Simulation summary

r2SCAN molecular dynamics run on initially bare Si(100), with buckled dimers (p(2×2)), then modified (added F: 16.9 per nm²), recoil ejection of F from the surface, kick along the outward normal to the F atom, which has 1 F-Si bond to the surface and is outermost, 1.18 nm² cell at 0 K, one trajectory after a recoil of 4.419 eV, the departing fragment being the kicked atoms with any ligands that hung on them, less any that have broken away (remark: may be off, as the trajectory didn't conserve energy well) finished: decelerating force on the departing fragment at 8.28 fs = 3.24 eV/Å, decelerating force on the departing fragment at 18.48 fs = 4.21 eV/Å, decelerating force on the departing fragment at 44.38 fs = -5.30 eV/Å, decelerating force on the departing fragment at 58.98 fs = 4.31 eV/Å, decelerating force on the departing fragment at 129.97 fs = 0.88 eV/Å, decelerating force on the departing fragment at 168.86 fs = 2.87 eV/Å
r2SCAN molecular dynamics run on monolayer of MoS2, then modified (S replaced by 2 O: 8.6 per nm²), recoil ejection of MoO from the surface, kick along the outward normal to the group MoO as a whole with ligands that it shared with its neighbours, which has 3 Mo-S, 3 Mo-O and 1 O-Mo bonds to the surface and whose Mo lies 3.35 Å below the highest atom, 1.40 nm² cell at 0 K, one trajectory after a recoil of 11.96 eV, the departing fragment being the kicked atoms with any ligands that hung on them, less any that have broken away finished: decelerating force on the departing fragment at 125.77 fs = 0.47 eV/Å, decelerating force on the departing fragment at 167.59 fs = -0.07 eV/Å, decelerating force on the departing fragment at 221.59 fs = 0.42 eV/Å